Simulation summary

We ran r2SCAN + Boltzmann transport with a constant mean free path on ScNiGe (Pnma) (r2SCAN structure, axes b < a < c) (remark: not checked against measurements) and found that its orbital MR (B ⊥ I, Bλ = 100 T nm, three-axis average) is 1.7 %, its orbital MR (B ⊥ I, Bλ = 1000 T nm, three-axis average) is 35 %, its relative resistivity change from orbital motion in a longitudinal magnetic field, averaged over three axes at Bℓ = 100 T nm is 0.93 % and its relative resistivity change from orbital motion in a longitudinal magnetic field, averaged over three axes at Bℓ = 1000 T nm is 18 %. When LaRuGe3 (I4mm) (r2SCAN structure) is calculated with LAK + Boltzmann transport with a constant mean free path (remark: not checked against measurements), the orbital MR (B ⊥ I, Bλ = 100 T nm, three-axis average) is 0.49 %, the orbital MR (B ⊥ I, Bλ = 1000 T nm, three-axis average) is 25 %, the relative resistivity change from orbital motion in a longitudinal magnetic field, averaged over three axes at Bℓ = 100 T nm is 0.15 % and the relative resistivity change from orbital motion in a longitudinal magnetic field, averaged over three axes at Bℓ = 1000 T nm is 6.6 %. When La2C2Cl (C2/c) (r2SCAN structure, axes b < c < a) is calculated with LAK + Boltzmann transport with a constant mean free path (remark: not checked against measurements), the orbital MR (B ⊥ I, Bλ = 100 T nm, three-axis average) is 1.2 %, the orbital MR (B ⊥ I, Bλ = 1000 T nm, three-axis average) is 39 %, the relative resistivity change from orbital motion in a longitudinal magnetic field, averaged over three axes at Bℓ = 100 T nm is 1.4 % and the relative resistivity change from orbital motion in a longitudinal magnetic field, averaged over three axes at Bℓ = 1000 T nm is 37 %. We ran r2SCAN + Boltzmann transport with a constant mean free path on BaPt5 (P6/mmm) (r2SCAN structure) (remark: not checked against measurements) and found that its orbital MR (B ⊥ I, Bλ = 100 T nm, three-axis average) is 3.3 %, its orbital MR (B ⊥ I, Bλ = 1000 T nm, three-axis average) is 60 %, its relative resistivity change from orbital motion in a longitudinal magnetic field, averaged over three axes at Bℓ = 100 T nm is 1.3 % and its relative resistivity change from orbital motion in a longitudinal magnetic field, averaged over three axes at Bℓ = 1000 T nm is 14 %. We ran r2SCAN + Boltzmann transport with a constant mean free path on CaRh2Ge2 (I4/mmm) (r2SCAN structure) (remark: not checked against measurements) and found that its orbital MR (B ⊥ I, Bλ = 100 T nm, three-axis average) is 0.50 %, its orbital MR (B ⊥ I, Bλ = 1000 T nm, three-axis average) is 14 %, its relative resistivity change from orbital motion in a longitudinal magnetic field, averaged over three axes at Bℓ = 100 T nm is 0.15 % and its relative resistivity change from orbital motion in a longitudinal magnetic field, averaged over three axes at Bℓ = 1000 T nm is 6.3 %. When Mo2As3 (C2/m) (r2SCAN structure, axes b < c < a) is calculated with LAK + Boltzmann transport with a constant mean free path (remark: not checked against measurements), the orbital MR (B ⊥ I, Bλ = 100 T nm, three-axis average) is 2.6 %, the orbital MR (B ⊥ I, Bλ = 1000 T nm, three-axis average) is 75 %, the relative resistivity change from orbital motion in a longitudinal magnetic field, averaged over three axes at Bℓ = 100 T nm is 1.3 % and the relative resistivity change from orbital motion in a longitudinal magnetic field, averaged over three axes at Bℓ = 1000 T nm is 27 %. When A15 Mo3Ir (r2SCAN structure) is calculated with r2SCAN + spin-orbit coupling + Boltzmann transport with a constant mean free path (remark: not checked against measurements; the lattice has imaginary phonons at 295 K in one or more functionals), the orbital MR (B ⊥ I, Bλ = 100 T nm, three-axis average) is 2.9 %, the orbital MR (B ⊥ I, Bλ = 1000 T nm, three-axis average) is 64 %, the relative resistivity change from orbital motion in a longitudinal magnetic field, averaged over three axes at Bℓ = 100 T nm is 1.1 % and the relative resistivity change from orbital motion in a longitudinal magnetic field, averaged over three axes at Bℓ = 1000 T nm is 15 %. We ran r2SCAN + spin-orbit coupling + Boltzmann transport with a constant mean free path on Cu5Sn2S7 (C2) (r2SCAN structure, axes b < c < a) (remark: not checked against measurements) and found that its orbital MR (B ⊥ I, Bλ = 100 T nm, three-axis average) is 1.4 %, its orbital MR (B ⊥ I, Bλ = 1000 T nm, three-axis average) is 38 %, its relative resistivity change from orbital motion in a longitudinal magnetic field, averaged over three axes at Bℓ = 100 T nm is 0.84 % and its relative resistivity change from orbital motion in a longitudinal magnetic field, averaged over three axes at Bℓ = 1000 T nm is 21 %.